Simulation summary

Crystal, Space group, Theory, Result
Ba7Fe6S14 (barium iron sulfide), C2/c, r2SCAN+rVV10, mh* (∥ b) 46 m0
TiTaPdAu intermetallic, P4mm, DFT (r2SCAN), ħω_p 4.30 eV; Fermi-surface rms average of vF 5.26 ×10⁵ m/s; λ × ρ0 14.3 ×10⁻¹⁶ Ω m²; minimum plasma frequency 3.21 eV; Drude plasma energy (maximum over directions) 4.76 eV; resistivity–mean free path product along the best axis 11.6 ×10⁻¹⁶ Ω m²